With DFT-r2SCAN, we obtain for a Zn atom (bonded to 4 O; 3.47 Å from the defect) at interstitial H (charge +1; as a hydroxyl; nearest metals Zn at 2.3 Å, Zn at 2.4 Å, Zn at 2.4 Å, Zn at 2.6 Å and Zn at 2.7 Å) in amorphous In-Ga-Zn-O (In:Ga:Zn = 1:1:4) (remark: not checked against measurements; a learned potential made the glass; includes a lasting rearrangement of the glass; without the cell's charged background, about 0.2 eV higher per unit of positive charge; with the core hole its sign may differ) a ΔE_B(Zn 1s, initial state) with respect to the pristine-film Zn average of -0.25 eV and an initial-state contribution to the Zn 1s binding energy shift, referenced to the same atom with no defect present of 0.03 eV.
Calculations on a Zn atom (bonded to 4 O; 3.23 Å from the defect) at interstitial H (charge +1; as a hydroxyl; nearest metals Zn at 2.3 Å, Ga at 2.4 Å, Zn at 2.8 Å, In at 3.0 Å and Ga at 3.1 Å) in am-InGaZnO4 with DFT-r2SCAN (remark: not checked against measurements; a learned potential made the glass; the structure isn't a minimum in HSE06; includes a lasting rearrangement of the glass; without the cell's charged background, about 0.2 eV higher per unit of positive charge; with the core hole its sign may differ) yield a ΔE_B(Zn 1s, initial state) with respect to the pristine-film Zn average of 0.16 eV and an initial-state contribution to the Zn 1s binding energy shift, referenced to the same atom with no defect present of 0.14 eV.
With DFT-r2SCAN, we obtain for a Zn atom (bonded to 4 O; 2.06 Å from the defect) at an O vacancy (charge +2; the missing O was bonded to 1 Ga and 3 Zn; nearest metals Zn at 2.1 Å, Ga at 2.3 Å, Zn at 2.5 Å, Zn at 2.6 Å and Zn at 3.1 Å) in amorphous In-Ga-Zn oxide (In:Ga:Zn = 1:3:6) (remark: not checked against measurements; a learned potential made the glass; includes a lasting rearrangement of the glass; without the cell's charged background, about 0.2 eV higher per unit of positive charge; with the core hole its sign may differ) a ΔE_B(Zn 1s, initial state) with respect to the pristine-film Zn average of 0.14 eV and an initial-state contribution to the Zn 1s binding energy shift, referenced to the same atom with no defect present of -0.05 eV.
Calculations on a Zn atom (neighbours O at 1.93, 1.95, 1.98 and 2.06 Å; nearest metal Zn at 2.88 Å) in amorphous In-Ga-Zn oxide (In:Ga:Zn = 5:1:3) (defect-free, quenched sample 3) with DFT-r2SCAN (remark: not checked against measurements; a learned potential made the glass) yield a ΔE_B(Zn 1s, initial state) with respect to the pristine-film Zn average of -0.08 eV.
With DFT-r2SCAN, we obtain for a Zn atom (bonded to 4 O; 3.69 Å from the defect) at an O vacancy holding one H (charge +1; as H on metal; the missing O was bonded to 2 In and 1 Ga; nearest metals In at 2.1 Å, In at 2.1 Å, Ga at 2.8 Å, Zn at 3.7 Å and Ga at 3.9 Å) in amorphous In-Ga-Zn oxide (In:Ga:Zn = 2:1:1) (remark: not checked against measurements; a learned potential made the glass; includes a lasting rearrangement of the glass; without the cell's charged background, about 0.2 eV higher per unit of positive charge; with the core hole its sign may differ) a ΔE_B(Zn 1s, initial state) with respect to the pristine-film Zn average of 0.09 eV and an initial-state contribution to the Zn 1s binding energy shift, referenced to the same atom with no defect present of -0.04 eV.
Calculations on a Zn atom (bonded to 4 O; 4.00 Å from the defect) at an O vacancy (charge 0; the missing O was bonded to 4 Zn; nearest metals Zn at 1.7 Å, Zn at 1.9 Å, Zn at 2.1 Å, Zn at 2.8 Å and Zn at 2.9 Å) in a-In-Zn-O (cation ratio In:Zn = 1:5) with DFT-r2SCAN (remark: not checked against measurements; a learned potential made the glass; it may ionize in a larger cell; with the core hole its sign may differ) yield a ΔE_B(Zn 1s, initial state) with respect to the pristine-film Zn average of -0.12 eV and an initial-state contribution to the Zn 1s binding energy shift, referenced to the same atom with no defect present of -0.04 eV.
Calculations on a Zn atom (bonded to 4 O; 3.91 Å from the defect) at an O vacancy holding two H (charge +2; as one H on metal and a hydroxyl; the missing O was bonded to 4 Zn; nearest metals Zn at 2.1 Å, Zn at 2.2 Å, Zn at 2.3 Å, Zn at 2.8 Å and Zn at 3.7 Å) in amorphous Ga-Zn oxide (Ga:Zn = 1:5) with DFT-r2SCAN (remark: not checked against measurements; a learned potential made the glass; without the cell's charged background, about 0.2 eV higher per unit of positive charge; with the core hole its sign may differ) yield a ΔE_B(Zn 1s, initial state) with respect to the pristine-film Zn average of 0.08 eV and an initial-state contribution to the Zn 1s binding energy shift, referenced to the same atom with no defect present of -0.09 eV.
With DFT-r2SCAN, we obtain for a Zn atom (bonded to 5 O; 3.31 Å from the defect) at an O vacancy (charge +2; the missing O was bonded to 1 In and 3 Ga; nearest metals Ga at 2.2 Å, In at 2.3 Å, Ga at 2.5 Å, Ga at 2.6 Å and Ga at 3.0 Å) in amorphous In-Ga-Zn-O (In:Ga:Zn = 1:3:2) (remark: not checked against measurements; a learned potential made the glass; without the cell's charged background, about 0.2 eV higher per unit of positive charge; with the core hole its sign may differ) a ΔE_B(Zn 1s, initial state) with respect to the pristine-film Zn average of -0.06 eV and an initial-state contribution to the Zn 1s binding energy shift, referenced to the same atom with no defect present of -0.21 eV.